Calculated properties

Formula	System	Functional	Remark	Log10 of the forward rate constant in s⁻¹ (200 °C, per site at unit coverages)	Log10 of the forward rate constant in s⁻¹ (300 °C, per site at unit coverages)	Log10 of the forward rate constant in s⁻¹ (400 °C, per site at unit coverages)	Log10 of the backward rate constant in s⁻¹ (300 °C, per site at unit coverages)
reaction Ru(chd)* + O* → Ru* + cyclo[CH(O)CH2CH2CHCHCH]* on Ru(10-11)	chd: 1,3-cyclohexadiene	harmonic transition-state theory on optB88-vdW//rev-vdW-DF2	the same calculation in rev-vdW-DF2 missed its lab check on barriers; the saddle is only one stage's, and another may be higher; DFT didn't follow the whole path	-8.7	-5.1	-2.5	3.1